Crystal & Space group & System & Theory & Remark & Result \\
\hline
amorphous SiO2 with 4.1 OH per nm² & - & reaction O-[C5H13O2Si]* + MoO2Cl2 → O-MoOCl2(O[C5H13O2Si])* at a full inhibitor layer of trimethoxy(propyl)silane (bound by Si(nPr)(OMe)3 + H* → SiC5H13O2* + CH4O; 2.8 per nm²), less one molecule per cell,, 1.45 nm² cell & r²SCAN+rVV10 & not checked against measurements; from a constrained structure, not a true saddle; one patch of a glass that a learned potential made; the slab has a lower form; the true top may be higher & E$_{TS}$ − E(separated reactants) 0.44 eV; surface reaction barrier starting from the adsorbed state 1.27 eV \\
melt-quenched amorphous InGaZnO$_4$ (quench rate 3 K/ps) & - & O atom (bonded to 1 In, 1 Ga and 2 Zn; 2.80 Å from the defect) at an O vacancy (charge 0; the missing O was bonded to 1 In, 1 Ga and 2 Zn; nearest metals Zn at 1.7 Å, Ga at 1.8 Å, Zn at 2.3 Å, In at 2.4 Å and Zn at 2.9 Å) & LAK on r²SCAN geometries & such values missed their lab check; a learned potential made the glass & ¹⁷O quadrupole coupling C_Q (eQV_zz/h) -1.58 MHz \\
bare Ru(0001) & - & tricarbonyl(trimethylenemethane)ruthenium adsorbed on a full inhibitor layer of pivalic acid (bound by tBuCOOH → C5H9O2* + ½ H2; 3.8 per nm²), less one molecule per cell,, 1.57 nm² cell & rev-vdW-DF2//r²SCAN+rVV10 & not checked against measurements; it binds more strongly between the inhibitors & molecular ΔE$_{ads}$ (negative for binding) -0.43 eV \\
CH$_2$CH(C)O(a) → CHCH(C)O(a) + H(a) on the Mo(111) facet & - & - & harmonic transition-state theory on optB88-vdW//rev-vdW-DF2 & the same calculation in rev-vdW-DF2 missed its lab check on barriers & log10 of the forward rate constant in s⁻¹ at 200 °C 6.4; log10 of the forward rate constant in s⁻¹ at 300 °C 7.5; log10 of the forward rate constant in s⁻¹ at 400 °C 8.3; log10 k$_b$ (s⁻¹ per site, unit coverages) at 300 °C 3.3 \\
ferroelectric orthorhombic ZrO$_2$ & - & nitrogen at an interstitial site & DD-RSH-CAM & a lower state may be missing; this method missed its lab check & transition level (-/3-) above E$_v$ 4.18 eV; transition level (-/3-) below E$_c$ 2.29 eV \\
substitutional Ag on one Si site 6.1 Å below the Si-terminated CoSi$_2$(111) surface & - & - & BEEF-vdW on rescaled rev-vdW-DF2 geometries & the same calculation in rev-vdW-DF2 missed its lab check on pure metals; the thin clean slab is slightly more stable with its upper planes slid & E$_f$(Ag_Si) with respect to solid Ag and Si 2.32 eV \\
the reaction CCHNHC* → CCHNC* + H* on Ni(111) & - & - & rev-vdW-DF2 & not checked against measurements & ΔE of reaction with adsorbates at infinite separation 0.07 eV \\
single interstitial Cu atom in a-Si$_4$O$_5$N$_2$ & - & charge +1, mean over cells & DFT (r2SCAN) & a learned potential made the glass & Bader charge of copper (Cu) at the saddle point of the diffusion hop 0.74 e; net spin moment at the migration saddle point 0 μ_B; minimum Cu–neighbour separation at the saddle point of the migration path 2.01 Å; strain energy of the amorphous host at the migration saddle point 0.56 eV \\
monoclinic CuAl & No. 12 & nickel substituting for copper, the 4i Cu site whose nearest neighbor is Al at 2.38 Å, cell with β = 125° & DFT (r2SCAN) & not checked against measurements & relative formation energy of Ni (most stable site = 0) under extreme Cu-rich conditions, at which a native defect forms at no energy cost 0.00 eV; relative formation energy of Ni (most stable site = 0) under extreme Al-rich conditions, at which a native defect forms at no energy cost 0.00 eV; relative formation energy of Ni (most stable site = 0) at chemical potentials midway between the two limits 0.00 eV \\
decomposition of NH$_3$* into NH$_2$* and H* over Ir(111) with MeCp preadsorbed at 1.9 × 10¹⁴ cm⁻² & - & 1.61 nm² cell & optB88-vdW//rev-vdW-DF2 & the same calculation in rev-vdW-DF2 missed its lab check on clean surfaces' barriers & barrier height from the adsorbed reactant to the transition state 1.02 eV; reverse barrier height, E$_b$,rev, from products at infinite separation on the surface 0.82 eV \\
H interstitial in amorphous Ga-Zn-O (Ga:Zn = 1:1) & - & charge +1, as a hydroxyl whose O is bonded to Zn at 1.96 Å, Zn at 2.04 Å, Zn at 2.12 Å, with the next O 1.9 Å from H & DFT (r2SCAN) & a learned potential made the glass; this method's wavenumbers just missed their lab check & harmonic wavenumber of the O–H stretching mode 3467 cm^-1; d(O–H) 0.979 Å; Q$_B$(H) 0.60 e \\
amorphous In-Ga-Zn oxide (In:Ga:Zn = 2:3:1) & - & O atom (bonded to 2 In, 1 Ga and 1 Zn; to 2 In and 1 Zn without the defect; 3.63 Å from the defect) at an O vacancy holding one H (charge -1; as H on metal; the missing O was bonded to 2 In and 1 Ga; nearest metals Ga at 1.8 Å, In at 2.2 Å, In at 2.2 Å, Ga at 3.4 Å and In at 3.5 Å) & DFT (r2SCAN) & not checked against measurements; a learned potential made the glass; it may ionize in a larger cell; metals trap two of the electrons, and in HSE06 such forms are almost never as stable as charge +1; includes a lasting rearrangement of the glass; without the cell's charged background, about 0.2 eV higher per unit of positive charge; with the core hole its sign may differ & initial-state oxygen 1s core-electron binding energy minus its mean value in the film without defects -0.09 eV; initial-state chemical shift of the O 1s XPS binding energy from the same atom's defect-free value 0.19 eV \\
the 180° domain wall on (11-20) in R3c Li0.909Na0.091NbO3 & - & the Y wall, one random arrangement of 220 sites & HSE06 on r²SCAN+rVV10 geometries & not checked against measurements & γ$_{DW}$ 180 mJ/m²; mean barrier for uniform one-step translation of the domain wall without kinks or nuclei 27 mJ/m² \\
α-Al$_2$O$_3$ & No. 167 & arsenic substituting for aluminum, charge -3, spin 1/2, about C1 symmetry, nucleus: Al with 6 O at 1.83 to 1.98 Å, 4.56 Å from the atom with the most spin & hybrid DFT (HSE06) & this charge is never the stable one; the isotropic part lacks core polarization & ²⁷Al principal hyperfine constant A$_{ii}$ (smallest in magnitude) 21.8 MHz; intermediate-magnitude principal component of A(²⁷Al) 22.0 MHz; principal ²⁷Al hyperfine coupling of largest magnitude 25.8 MHz \\
slab of Al$_{0.25}$Ga$_{0.75}$N with SiO$_2$-covered polar faces & - & N atom (bonded to 1 H at 1.02 Å, 2 Al at 1.90 Å and 1 Ga at 1.95 Å; 0.9 Å into the Al0.25Ga0.75N from the interface at the N face (000-1) of Al0.25Ga0.75N) in a stack & r²SCAN ΔSCF on HSE06 geometries & atoms' shifts narrowly missed their lab check; one small model of the interface & N 1s core-level shift with respect to the mean binding energy in the Al$_{0.25}$Ga$_{0.75}$N interior 0.80 eV \\
silicon vacancy (V_Si) in the vicinity of the Si(001)-Si$_3$N$_4$ interface & - & 9.3 Å into the Si from interface 2, at a site bonded to 4 Si & TASK & one site in one model; one charge is only metastable; a nearby site is lower; a lower state of another sort isn't counted; the same calculation in HSE06 missed its lab check & trap energy E$_T$ − E$_V$ for the +2/+1 transition, referenced to the Si valence band -0.26 eV; trap energy E$_T$ − E$_V$ for the +1/0 transition, referenced to the Si valence band -0.23 eV \\
subsurface O_i beneath Al/Ni-terminated NiAl(110) & - & the most weakly bound atom of an adsorbed layer of 10.0 O atoms/nm² (7 per cell), with the others left on the surface, most stable site up to 2.15 Å deep & rev-vdW-DF2 & - & greatest distance moved by a host atom under the combined influence of the cell's O atoms 1.12 Å; host deformation energy E$_{def}$ (per cell, all O atoms combined) 4.12 eV \\
gaseous SnH(NH2) & - & name: amidohydridotin & ωB97M-V without VV10//ωB97X-D3(BJ) & - & permanent dipole moment (PDM) 0.80 D \\
gaseous CoCp(C2H4) & - & name: (cyclopentadienyl)(ethylene)cobalt & binary-encounter-Bethe (BEB) theory on Hartree-Fock orbitals with an ωB97M-V threshold & not checked against measurements; Hartree-Fock's electronic state may differ from DFT's & total electron-impact ionization cross section at 50 eV 17.5 Å²; total electron-impact ionization cross section at 70 eV 18.6 Å²; total electron-impact ionization cross section at 100 eV 18.3 Å²; total electron-impact ionization cross section at 200 eV 14.9 Å²; total electron-impact ionization cross section at 500 eV 9.06 Å²; total electron-impact ionization cross section at 1000 eV 5.59 Å² \\
hexagonal SrAu$_5$ & No. 191 & r2SCAN structure & r²SCAN + SOC + Boltzmann transport with a constant mean free path & not checked against measurements & orbital MR (B ⊥ I, Bλ = 100 T nm, three-axis average) 2.9 %; orbital MR (B ⊥ I, Bλ = 1000 T nm, three-axis average) 63 %; three-axis-averaged longitudinal orbital magnetoresistance at Bλ = 100 T·nm 1.4 %; three-axis-averaged longitudinal orbital magnetoresistance at Bλ = 1000 T·nm 26 % \\
amorphous indium gallium zinc oxide with an atomic ratio of In:Ga:Zn = 3:1:1 & - & O atom (bonded to 2 In, 1 Ga and 1 Zn; 3.59 Å from the defect) at interstitial H (charge +1; as a hydroxyl; nearest metals In at 2.6 Å, In at 2.7 Å, In at 2.8 Å, Ga at 2.8 Å and In at 3.0 Å) & LAK on r²SCAN geometries & such values missed their lab check; a learned potential made the glass & ¹⁷O quadrupole coupling C_Q (eQV_zz/h) 1.64 MHz \\
Al_Hf–V_O pair at the 180° domain wall lying in the (010) plane of the polar o-phase (Pca2₁) of Hf$_{0.5}$Zr$_{0.5}$O$_2$ & - & with the tetragonal pattern kept and the polar layers in register, cations ordered in planes that alternate along c, charge +1, defect at (0, 0, 0) and (-0.25, -0.25, 0.25) of the non-polar parent's cell, 3-fold O site, one defect per 53 Å² of wall & LDA on r²SCAN+rVV10 geometries & not checked against measurements; the wall slides freely from some places; uncorrected for its images' field, which can attract the wall & energy of attraction between the defect and the domain wall (negative if they repel) 1.221 eV \\
gaseous MoF2(OH)⁻ & - & triplet, anion of: difluoro(hydroxo)molybdenum & ωB97X-D3(BJ) & a ground state's spin is unsure & net Hirshfeld charge on the Mo atom 0.08 e; charge on each fluorine atom by Hirshfeld partitioning -0.37 e; q$_{Hirshfeld}$(OH) -0.34 e; net Hirshfeld spin population at the Mo site 1.84; Hirshfeld ρ$_s$ per F atom 0.06; spin population (Hirshfeld) of the hydroxido ligand 0.04 \\
O vacancy with 2 added H atoms near the amorphous HfO$_2$/amorphous In$_2$O$_3$ interface & - & 2.0 Å into the amorphous HfO2 from interface 1 & HISS & one site in one model; shallow levels aren't counted; the passivant doesn't stay bonded at the defect & charge state stable throughout the band gap of amorphous In$_2$O$_3$ 4 e \\
a free-standing (10-10) film of 8 cation layers cut from α (corundum, R-3c) Al2O3 & - & indexed on a 4.8 × 4.8 × 13.0 Å cell, 2×1 cell, bare, doped with 1 Y for Al per 123 Å² cell, dopants in the middle layers & LDA on r²SCAN+rVV10 geometries & not checked against measurements & solution energy (taking up bixbyite Y2O3 and giving off corundum) 1.353 eV per Y; vacuum-level step change abs(ΔE$_{vac}$(doped) − ΔE$_{vac}$(undoped)) 0.03 eV \\
HNMe2 adsorbed on bare Ta(110) & - & coverage 0.81 per nm², intact & rev-vdW-DF2 & the same calculation in r2SCAN+rVV10 missed its lab check & energy of adsorption, negative when adsorption is favorable -1.23 eV \\
benzotriazole adsorbed on W(110), with half a layer of O in threefold hollows (2×1) & - & coverage 0.88 per nm², intact & rev-vdW-DF2 & not checked against measurements & energy of adsorption, negative when adsorption is favorable -2.06 eV \\
a shorted capacitor of polar (Pca21) Hf0.5Zr0.5O2 (001) between Ru(0001) electrodes & - & 8 cation planes thick, ordered alloy, hcp Ru strained to fit the film, abrupt single-domain model, polarization counted from cubic fluorite & RPBE on r²SCAN+rVV10 geometries & not checked against measurements; the electrode is strained by up to 5.9% & electric field in the film perpendicular to the interfaces (positive in the polarisation direction) 1.1 MV/cm \\
the reactant complex of the gas-phase reaction Ru(dmbd)(CO)2 + Si(NH2)(OSiH3)3 → RuH(NHSi(OSiH3)3)(dmbd)(CO)2 & - & singlet; second reactant: a molecular model of an amino group on oxide; surface modeled: silicon oxynitride; dmbd: 2,3-dimethylbutadiene & ωB97M-V//ωB97X-D3(BJ) & not checked against measurements & relative enthalpy ΔH at 298 K (isolated reactants taken as zero) -104.1 kJ/mol \\
the gas-phase dissociation Fe(CO)2(NO)2⁻ → Fe(CO)(NO)2⁻ + CO & - & - & ωB97M-V//ωB97X-D3(BJ) & not checked against measurements; spin-contaminated & energy of dissociation at 0 K 1.03 eV \\
amorphous indium gallium zinc oxide with an atomic ratio of In:Ga:Zn = 3:1:2 & - & Ga atom (bonded to 4 O; 2.71 Å from the defect) at interstitial H (charge -1; as a hydroxyl; nearest metals In at 2.6 Å, In at 2.6 Å, Ga at 2.7 Å, Zn at 2.8 Å and In at 3.1 Å) & HSE06 on r²SCAN geometries & such values missed their lab check; a learned potential made the glass; it may ionize in a larger cell; metals trap two of the electrons, and in HSE06 such forms are almost never as stable as charge +1 & ⁷¹Ga NMR quadrupolar coupling parameter C_Q -8.1 MHz \\
regular O atom near the interface of amorphous Al2O3 on ZnO(11-20) & - & 0.8 Å into the amorphous Al2O3 from interface 2, total charge +1, reaction: O-H → H on another O, sought towards the channel's middle & r²SCAN + transition-state theory with a kT/h prefactor & one path at one site in one model; not checked against measurements & order of magnitude, log10(k/s⁻¹), of the forward rate with zero-point vibrational energy correction at 125 °C 0.5; order of magnitude, log10(k/s⁻¹), of the forward rate with zero-point vibrational energy correction at 400 °C 5.8 \\